[r2SCAN] Cd6S5O (#146): ΔE_f = -0.84 eV/atom
[BLYP] Tl2HfSe3 (#11): computed electronic band gap = 0.73 eV
[r2SCAN] V2Ru (#63), (001) surface plane, 6.3 Å thick layer: mean nearest-neighbor separation = 2.514 Å, film thickness measured between the outermost atomic centers = 4.250 Å, shortest interatomic distance d_min = 2.451 Å
[r2SCAN+D3(BJ)-ATM] VPd12Ag3 (P4/mmm): electronic density of states near the Fermi level (within about 0.4 eV) = 0.914 states/eV per atom
[HSE12] Sn5BiSe6 (#12), (010) surface plane, 6.2 Å thick layer (remark: doubtful): electronic density of states near the Fermi level (within about 0.2 eV) = 0.182 states/eV per atom
[PBEsol] ZrRhAs (#157), neutral Zr monovacancy, pure-element reservoirs, 27-atom supercell: formation energy E_f = 2.87 eV
[r2SCAN] WMo3P6As2 (#8), Sn atom occupying a P lattice site (site 2 of 6), 1 in every 18 substituted: electronic density of states near the Fermi level (within about 0.4 eV) = 0.221 states/eV per atom
[r2SCAN+rVV10] Hf2PtNiSi2 (#160), (11-20) surface plane, 4.2 Å thick layer: electron affinity χ = 3.86 eV
[PBEsol] MnCr2TaO8 (#65) (remark: not the ground state): volume = 10.0 Å³ per atom
[PBEsol] La5CSe4 (#79), neutral H interstitial, pure-element reservoirs, 40-atom supercell: formation energy E_f = -0.57 eV
[r2SCAN] In5Al2P4Sb3 (#8), neutral In antisite on the Al site (next to 4 P), pure-element reservoirs, 42-atom supercell: formation energy E_f = 0.19 eV
[HSEsol] 1T-NbS2 (P-3m1), Au substituting for Nb, 1 in 9: electronic density of states near the Fermi level (within about 0.4 eV) = 0.345 states/eV per atom